First-principles data

compound & space group & system & functional & remark & result \\
\hline
SiGe$_7$ & P$\bar{4}$2m & neutral Ge$_{\mathrm{Si}}$, in-plane strain: -1.5% biaxial, plane: (001), cell size: 32 atoms, μ_Ge at the Ge-rich limit & r2SCAN & doubtful: it includes the strain energy of another functional's geometry & defect formation enthalpy ΔH$_f$ 0.02 eV \\
Ga2Al5As7 & P1 & neutral Ga vacancy, 28-atom cell & PBEsol & - & calculated maximum gap around the Fermi energy 1.134 eV; calculated E$_{gap}$ (HOMO-LUMO) 0.000 eV \\